Simulation summary

1. zircon-type ZrSiO4, N atom occupying an O lattice site complexed with a La atom occupying a Zr lattice site, charge 0, spin 1, about Cs symmetry: DD-PBE0 on HSE06 geometries (remark: the ground state is unsure) sum of La atomic spin populations 0.02 electrons, sum of N atomic spin populations 1.70 electrons, sum of O atomic spin populations 0.30 electrons, sum of Si atomic spin populations 0.00 electrons, sum of Zr atomic spin populations -0.02 electrons
2. A-type lanthanum sesquioxide, O self-interstitial complexed with a Si atom occupying a La lattice site, charge 0, spin 1/2, about C1 symmetry: r2SCAN on HSE06 geometries (remark: this charge is never the stable one) sum of La atomic spin populations 0.00 electrons, sum of O atomic spin populations 1.00 electrons, sum of Si atomic spin populations 0.00 electrons